Computed values

[r2SCAN on HSE06 geometries] 4H-SiC, complex formed by B on the C site and Mg on the Si site (B_{C}–Mg_{Si}), 4H polytype, charge -2, spin 1/2, on the quasi-cubic site of C and the quasi-cubic site of Si, about C3v symmetry, nucleus: C with 4 Si at 1.89 to 1.91 Å, 5.23 Å from the atom with the most spin (remark: in a test radical the isotropic part was over 25% off the all-electron value): carbon-13 contact hyperfine coupling = 8.14 MHz, ¹³C anisotropic hyperfine parameter b (A∥ = a + 2b) = 0.16 MHz
[DD-PBE0 on HSE06 geometries] C (space group Fd-3m), Si–vacancy pair (Si_{C}–V_{C}), charge -1, spin 1/2, about C2h symmetry, nucleus: C with 4 C at 1.53 to 1.55 Å, 2.46 Å from the atom with the most spin, mean of 4 alike: carbon-13 contact hyperfine coupling = 7.63 MHz, ¹³C anisotropic hyperfine parameter b (A∥ = a + 2b) = 2.07 MHz, atomic spin population (Voronoi partitioning) = 0.014 electrons